Simulation summary

r²SCAN predicts that an O atom (bonded to 1 In, 1 Ga and 1 Zn at 1.82 to 2.16 Å) in amorphous InGaZnO$_{4}$ with a low mass density of 5.53 g cm⁻³ (quenched structure 7, no defects) (remark: such values missed their lab check; a learned potential made the glass) has a ¹⁷O quadrupolar coupling constant C_Q of 5.39 MHz and a quadrupolar asymmetry of 0.70.